Simulation summary

We ran r2SCAN-D4//PBE0-D3(BJ) on the gas-phase reaction Fe(dmbd)(CO)3 → Fe(dmbd)(CO)2 + CO (dmbd: 2,3-dimethylbutadiene) (remark: this method missed its lab check; a ground state's spin is unsure) and found that its bond dissociation enthalpy at 298 K is 224.2 kJ/mol. When an O atom (bonded to 2 In and 1 Ga; 2.64 Å from the defect) at an O vacancy holding two H (charge 0; as two H on metals; the missing O was bonded to 1 In and 3 Zn; nearest metals Zn at 1.8 Å, In at 2.1 Å, Zn at 2.1 Å, Zn at 2.6 Å and Zn at 3.5 Å) in amorphous oxide with a metal composition of In:Ga:Zn = 1:1:2 is calculated with HSE06 on r2SCAN geometries (remark: such values missed their lab check; a learned potential made the glass; the sign means little, as η is near 1), the quadrupole coupling C_Q of ¹⁷O is 5.60 MHz.